DFT results

* ordered Ge$_{0.5}$Si$_{0.5}$O$_{2}$ (P$\bar{3}$m1), under 2 GPa pressure: DFT (PBE) volume per atom 18.9 A^3/atom
* ordered GeS$_{0.5}$Se$_{0.5}$, sheet, biaxial in-plane strain ε = +1%: DFT (PBEsol) ionization energy 4.57 eV
* LiVAsO5 (Pnma), +0.75% uniaxial strain along [100]: DFT (PBE) longest Li–X distance (X = first-shell neighbor) 2.253 Å, average lateral strain -0.184 %
* ordered AgCl$_{0.5}$Br$_{0.5}$ (R$\bar{3}$m): DFT (PBE) lattice constant a 4.056 Å, cell length c 19.77 Å, mass per unit volume 5.856 g cm⁻³, mean nearest-neighbour distance 2.846 Å